DFT results

Q: What does HSE06@PBE give for GaAlN2 (gallium aluminum nitride) (space group P3m1, no. 156) ((0001)-plane biaxial strain: +1.2%)?
A: The computed lowest direct band-gap energy E_dir is 4.061 eV.

Task: estimate the DFT-PBE result for Ni2Ga3 (space group P-3m1).
Answer: density of states N(E) averaged over approximately EF ± 0.2 eV 0.288 states/eV per atom